DFT results

| compound | symmetry | case | experiment | method | remark | result |
|---|---|---|---|---|---|---|
| AlIr | #156 | with the lattice vectors of NiAl | - | PBEsol | - | calculated energy band gap 0.00 eV |
| titanium nitride | #194 | initialized in the wurtzite phase | TiN (Fm-3m): resistivity 25 μΩ cm (bulk) | r²SCAN | - | ρ(300 K) 18.7 uOhm cm |
| PdPtSi4 | #123 | 15 GPa | - | HISS | - | DOS within ~0.2 eV of EF 0.141 states/eV per atom |
| In3As2Sb | #156 | - | - | PET-OMat-S (machine-learned potential) | - | formation energy from the elements -0.17 eV per atom |
| Tl2MgCaBr3Cl3 | #1 | - | - | HSE06 | doubtful: the cells may differ in a second way, such as a distortion that only some of them made, so their differences needn't come from the stated change | calculated energy band gap 4.53 eV |
| MoAuLiSe4 | #82 | - | - | OFR2 | - | formation energy from the elements -0.36 eV per atom |
| CuLi4 | #139 | - | - | MACE-MPA-0 (machine-learned potential) | without LO-TO splitting | top zone-centre optical mode 341 cm^-1 |
| Y3SbS2 | #71 | - | - | MACE-MPA-0 (machine-learned potential) | - | V/N 24.1 Å³/atom |
| AgKTe | #129 | - | - | PBEsol | - | minimum optical phonon frequency ω_min at the Γ point (imaginary modes negative) 16.50 cm^-1 |
| NaInZrSe3 | P21/m | - | - | HSE06 | - | electron band mass 0.82 mₑ |
| Na3KSiCN4 | #8 | - | - | PBEsol | - | calculated energy band gap 1.25 eV |
| CdSn4S5 | R-3m | - | - | HSE06 | - | calculated lowest direct bandgap 0.198 eV |
| α-HfBaP2O8 | - | - | - | r²SCAN | - | V/N 14.9 Å³/atom |
| GeSi2 | #141 | under biaxial strain of +2.4% in the (001) plane, other dimensions fixed | - | PBEsol | - | E_strained − E_unstrained 14.22 meV per atom; mean biaxial stress (tension positive) 4.333 GPa |
| H2InI3Br2 | #1 | - | - | rVV10 | - | electron band mass 0.56 mₑ |
| Ge3Pb5 | #215 | - | - | MN15-L | - | DOS within ~0.2 eV of EF 0.209 states/eV per atom |